Simulation summary

amorphous Al2O3 with 7.2 OH per 100 Å² of surface, reaction [C4H12NSi]* + Mo(cht)(CO)3 → [C4H12NSi]Mo(cht)(CO)2* + CO (Mo(cht)(CO)3 = tricarbonyl(cycloheptatriene)molybdenum) at a full inhibitor layer of bis(dimethylamino)dimethylsilane (bound by SiMe2(NMe2)2 + H* → SiC4H12N* + C2H7N; 1.8 per nm²), simulation cell cross-section 1.11 nm² / rev-vdW-DF2//r2SCAN+rVV10 (remark: not checked against measurements; one patch of a glass that a learned potential made; the slab has a lower form) / E(adsorbed products) − E(separated reactants): 1.01 eV / E(separated products) − E(separated reactants): 1.20 eV
AlN(0001) surface terminated by NH2 on three quarters of the top Al and by NH3 on the remaining quarter, reaction N-H* + Ru(C6H6)(chd) → N-Ru(chd)(C6H6·H)* (Ru(C6H6)(chd) = (benzene)(1,3-cyclohexadiene)ruthenium), simulation cell cross-section 1.00 nm² / r2SCAN+rVV10 (remark: not checked against measurements; the polar slab has an unscreened field) / E(adsorbed products) − E(separated reactants): 1.97 eV
CC(C)CHCHCC* → CCHCHC(C)C* + C* on Ru(10-15) / optB88-vdW//rev-vdW-DF2 (remark: not checked against measurements) / reaction energy relative to isolated adsorbed species, without coadsorbate interactions: 0.34 eV
the reaction Ti(CH3C(CH2)CH3)I3* → TiI3* + CH3C(CH2)CH3* on Al-terminated γ-TiAl(110) / r2SCAN+rVV10//rev-vdW-DF2 (remark: this method puts whole depositions too far uphill; the slab's lower magnetic state isn't used) / reaction energy relative to isolated adsorbed species, without coadsorbate interactions: -0.29 eV
reaction AlH2(EtCp)* → AlH(EtCp)* + H* on Al/Co-terminated CoAl(110) / optB88-vdW//rev-vdW-DF2 (remark: this method puts whole depositions too far uphill) / reaction energy relative to isolated adsorbed species, without coadsorbate interactions: 0.06 eV
hydroxylated monoclinic HfO2(-111) surface with 2.3 terminal and 2.3 bridging OH groups per nm², reaction Hf(NMe2)4 → Hf(NMe2)3* + NMe2* (with further changes of bonds; Hf(NMe2)4 = tetrakis(dimethylamido)hafnium), simulation cell cross-section 1.31 nm² / rev-vdW-DF2//r2SCAN+rVV10 (remark: not checked against measurements; other bonds change too) / reaction energy from the separated reactants to the adsorbed products, with the surface annealed: -3.67 eV
glassy SiO2, reaction Si-O + H2S → Si-SH + H-O of one molecule with one Si-O bond, one representative site, d(Si–O) = 1.62 Å, ∠Si–O–Si = 128°, attacked Si bound to 4 O, leaving O to 2 Si / PBE0-D3(BJ) on r2SCAN+rVV10 geometries (remark: the same calculation in r2SCAN+rVV10 missed its lab check on reaction energies; a learned potential made the glass) / E(product) − E(empty glass) − E(free molecule): 1.30 eV
the reaction SiH(CH3)2* → SiHCH3* + CH3* on Mo(110) / rev-vdW-DF2 (remark: not checked against measurements) / reaction energy relative to isolated adsorbed species, without coadsorbate interactions: -0.63 eV
*SiFI → *SiF + *I on the Co/Si-terminated CoSi(100) facet / rev-vdW-DF2 (remark: not checked against measurements) / reaction energy relative to isolated adsorbed species, without coadsorbate interactions: 0.24 eV
amorphous TiO2 with 4.1 OH per nm², reaction [C5H7O2]* + Hf(NMe2)4 → NMe2* + [C5H7O2]Hf(NMe2)3* (Hf(NMe2)4 = tetrakis(dimethylamido)hafnium) at a full inhibitor layer of acetylacetone (enol) (bound by Hacac + OH* → C5H7O2* + H2O; 2.0 per nm²), less one molecule per cell,, 1.46 nm² cell / optB88-vdW//r2SCAN+rVV10 (remark: not checked against measurements; one patch of a glass that a learned potential made) / E(adsorbed products) − E(separated reactants): -1.52 eV
the reaction CCH2CH2C* → CCH2CHC* + H* on Ir(211) / r2SCAN+rVV10//rev-vdW-DF2 (remark: not checked against measurements) / reaction energy relative to isolated adsorbed species, without coadsorbate interactions: -0.15 eV
Si(110) surface with its remaining dangling bonds terminated by H, reaction GeH3* → GeH* + H2(g) (elimination from an adsorbed fragment; the group's H leaves with one of its own H atoms) at two bonded surface atoms (Ge-GeH3 and Ge-H), periodic surface cell, 1.25 nm² / r2SCAN+rVV10 (remark: not checked against measurements; the surface rearranged as it relaxed) / E_rxn to fully separated products: 1.56 eV / reaction energy ΔE before by-product desorption, products adsorbed: 1.46 eV / desorption energy E_des (gaseous product): 0.11 eV
reaction P2* → 2 P* on Si-terminated MnP-type RhSi(011) (axes b < a < c) / rev-vdW-DF2 (remark: not checked against measurements) / reaction energy relative to isolated adsorbed species, without coadsorbate interactions: -0.11 eV
Al(N(CH3)2)2(ad) + ScBr3(ad) → Al(N(CH3)2)2Br(ad) + ScBr2(ad) on Al3Sc(111) (Al/Sc-terminated) / optB88-vdW//rev-vdW-DF2 (remark: this method puts whole depositions too far uphill) / reaction energy relative to isolated adsorbed species, without coadsorbate interactions: 0.69 eV
*CH3CH2CH3 → *CH3CHCH3 + *H on the N/Ti-terminated TiN(100) facet / optB88-vdW//rev-vdW-DF2 (remark: not checked against measurements) / reaction energy relative to isolated adsorbed species, without coadsorbate interactions: 0.97 eV
the reaction HCN* → CH* + N* on Al-terminated θ-CuAl2(001) / optB88-vdW//rev-vdW-DF2 (remark: not checked against measurements; the surface itself rearranges) / reaction energy relative to isolated adsorbed species, without coadsorbate interactions: -1.47 eV